(211) twin boundary in rutile SnO2
functional: PBEsol
remark: not checked against measurements
EGB: 0.852 J m-2